At the DFT (LDA) level, orthorhombic ZrHfTiO [Immm, No. 71] (remark: doubtful: it includes the strain energy of another functional's geometry) shows an energy relative to the composition-weighted average of ZrTi2O and ZrHf2O in their Cmmm forms of -4.274 meV per atom.